Calculated properties

[r²SCAN] Li4Ta4Co4NiGe5 (I-4): shear modulus = 95 GPa, Young's modulus = 237 GPa